crystal	space group	case	functional	remark	result
InHCl	I4/mmm	at 4 GPa	HSE	-	calculated electronic band gap 2.99 eV
HgSnCl6	R-3	-	r²SCAN+D3(BJ)	-	E_form -1.00 eV per atom
MgZn3S2Se2	Pm	-	SevenNet-0+D3(BJ) (machine-learned potential)	-	E_form -0.89 eV per atom
K2Ag2ZrS4	C222	-	SCAN+rVV10	-	electron effective mass 0.42 m_e
ScZn2	P-62m	-	HSE	doubtful: it includes the strain energy of another functional's geometry	E_form -0.36 eV per atom
AsSeCl	C2/m	at a pressure of 1 GPa	TASK	-	calculated lowest direct band-gap energy E_dir 1.807 eV
magnesium titanium trioxide (MgTiO3)	Cmcm	-	TM	-	electron effective mass 1.15 m_e
NaLiH4O2BrI	Pm	at 4 GPa	r²SCAN+D3(BJ)	without LO-TO splitting	maximum zone-center phonon frequency (no LO-TO splitting) 3523 cm^-1
Sb2Te2SeS	P-1	-	r²SCAN	doubtful: this method may have relaxed the cell to another structure than the given one	directional harmonic mean hole mass ⟨1/m_h*⟩⁻¹ 0.678 m_e; Hill shear modulus 5.38 GPa; VRH-averaged elastic modulus E 13.85 GPa; max. Γ phonon freq. (computed cell) 341.1 cm^-1
CsTiO6Br	P312	-	GGA-PBEsol	-	incompressibility 56 GPa
CaTlInBr2Cl2	Cm	-	GGA-PBEsol	-	ε_∞ (isotropic average) 4.138; direction-averaged n(0) 2.034
SbGa3NAs3	Pm	-	GGA-PBEsol	-	incompressibility 61 GPa
SrBaSeTe	R3m	-	GGA-PBEsol	-	directional harmonic mean hole mass ⟨1/m_h*⟩⁻¹ 0.406 m_e; Hill shear modulus 22.09 GPa; VRH-averaged elastic modulus E 55.47 GPa; elastic tensor component C11 64.75 GPa; elastic tensor component C12 20.33 GPa
CaIr2SiP	I4mm	-	BEEF-vdW	-	density of states within about 0.2 eV of the Fermi energy 0.336 states/eV per atom
Ga2AlBSb4	P-42m	-	LDA	-	E_form 0.09 eV per atom
CdMg2S2Se	R3m	at 2 GPa	HISS	-	frequency of the lowest Γ-point optical mode (negative values denote imaginary frequencies) 46.12 cm^-1
MgPtPd2	P4/mmm	-	SOGGA11	-	cell volume per atom 15.5 Å³ per atom
Rb2GeF2Cl4	C2/m	-	r²SCAN	without LO-TO splitting	maximum zone-center phonon frequency (no LO-TO splitting) 596 cm^-1
BNbO4	F-43m	-	SOGGA11	-	E_form -2.50 eV per atom
CdSiPSb	I212121	-	MACE-MPA-0 (machine-learned potential)	-	frequency of the lowest Γ-point optical mode (negative values denote imaginary frequencies) 41.87 cm^-1
HfTiZrNi4Sb4	I-4	-	PET-OMat-S (machine-learned potential)	-	cell volume per atom 19.7 Å³ per atom
K2TeCl4	I4/mmm	-	GGA-PBEsol	-	low-frequency dielectric constant 7.3
RbKAuP	P21/m	-	LDA	-	E_form -0.53 eV per atom
W2Al	P-3m1	-	SevenNet-0 (machine-learned potential)	-	frequency of the lowest Γ-point optical mode (negative values denote imaginary frequencies) 95.48 cm^-1